According to r2SCAN+rVV10, the etch step (*Ge)2GeCl2 + H2O(g) → (*Ge)GeCl2(OH) + *GeH (H2O breaking the Ge-Ge back bond; once the site has reacted with 1 Cl2) on (100) germanium with a 2×1 dimer reconstruction and every dimer atom singly Cl-terminated (1.28 nm² supercell) (remark: includes the strain of a crowded layer; the saddle covers only a later part of the step) has a Ge-O distance at the transition state (a bond that the reaction forms) of 1.84 Å, a Ge-H distance at the transition state (a bond that the reaction forms) of 1.73 Å, a O-H distance at the transition state (a bond that the reaction breaks) of 1.30 Å, a Ge-Ge distance at the transition state (a bond that the reaction breaks) of 3.96 Å and a lower bound on the transition state's imaginary frequency of 864 cm-1.